First-principles data

an independent-particle absorption spectrum (r2SCAN, shifted to G0W0's gap) run on chalcopyrite LiInSe₂, gap: G0W0, wavelength: 589, thickness: 500 finished: calculated offset of the absorption edge above E_g = 0.06 eV, index of refraction at 589 nm = 2.36, birefringence at a wavelength of 589 nm = 0.010; vs lab value: LiInSe2 (Pna21): refractive index = 2.253 (single crystal, at 2000 nm, least principal value, as-grown crystal, n_X)